Calculated properties

At the HSE level, hexagonal MoTe₄W (P6̄m2) ((0001) plane strained biaxially by +4.5%, remaining dimensions unchanged) shows a computed min. direct gap of 1.053 eV.
According to r2SCAN+D3(BJ), NbBr4 (C2/m) (+1.5% biaxial strain in the (100) plane) has a strain energy per atom of 1.665 meV atom⁻¹ and a mean in-plane stress (negative in compression) of 0.664 GPa.
According to GGA-PBE, LaScSi2O7 (C2) (at 12 GPa) has a me* of 2.37 mₑ.
At the GGA-PBEsol level, tetragonal CsMn₂P₂ (I4/mmm) (+1.6% biaxial strain parallel to (001)) shows an out-of-plane strain ε⊥ for the (001) orientation of -1.187 %.
According to rev-vdW-DF2, monoclinic O₄Pb₃Sn (Pm) (+1% biaxial strain parallel to (001)) (remark: doubtful: the k-points may have missed a band edge, or a crossing of bands) has a me* of 0.44 mₑ.
At the PBE+D3 level, rhombohedral AlGa₂InO₆ (R3) (-1.5% biaxial strain parallel to (0001)) shows a me* of 0.26 mₑ.
At the LDA level, a sheet of PdTaNbSe6 (+4.8% biaxial strain in its plane) shows an E_vac − EF of 5.53 eV.
According to SCAN, tetragonal LuO₄Ta (P4̄m2) (under an applied pressure of 15 GPa) has a computed min. direct gap of 3.016 eV.